DFT results

When Ni3B (I-4, #82) is calculated with DFT-r2SCAN, the avg. Bader charge (Ni) is 0.08 e and the avg. Bader charge (B) is -0.24 e.

When Ta4Fe2C (Fd-3m, #227) is calculated with DFT-r2SCAN, the size of the spin moment per iron atom with spin-orbit interaction included is 2.26 μ_B.

When CaLa2B10O19 (C2) is calculated with DFT-r2SCAN, the electron density-of-states effective mass is 43 m0, the effective density of states in the conduction band at 300 K is 7.2e+21 cm^-3, the energy separation between the two lowest conduction bands is 0.01 eV, the hole effective mass is 40 m0, the density of states effective mass of holes is 16 m0 and the valence band effective density of states Nv at 300 K is 1.6e+21 cm^-3.

We ran r2SCAN+rVV10 on BaAg2SiSe2S2 (C2, #5) and found that its energy above the convex hull is 13 meV/atom, its crystal binding energy relative to isolated atoms is 4.11 eV atom⁻¹ and its crystallographic density Dx is 5.18 g/cc.

We ran DFT-r2SCAN on YAuOSe (P21) and found that its energy above the convex hull is 86 meV/atom, its crystal binding energy relative to isolated atoms is 5.31 eV atom⁻¹, its crystallographic density Dx is 7.05 g/cc and its SOC-corrected formation energy is -2.074 eV atom⁻¹.

We ran DFT-r2SCAN on Pd8AuGe2 (Immm, #71) and found that its ΔEf is -0.32 eV atom⁻¹.

When ScZr4P5 (I4/mmm, #139) is calculated with DFT-r2SCAN, the average volume per atom is 18.5 Å^3/atom.

When ordered BaSe0.25S0.75 (P2/m, #10) is calculated with DFT-HSE06, the computed band-gap energy is 2.69 eV.